Computed values

1. TaIr$_{5}$Al$_{4}$ (space group P4/mmm, No. 123): r2SCAN+rVV10 bulk modulus 269 GPa
2. Mg3O2(OH)2 (space group P-3m1): r2SCAN+U, scaled to measurement energy of Mn²⁺'s emission from r2SCAN+U 1.72 eV
3. Y2C (space group R-3m): vdW-DF3-opt2 density 4.69 g/cm³
4. tetragonal Ni2DyP2 (space group #139): DFT-PBEsol volume 13.6 Å³ per atom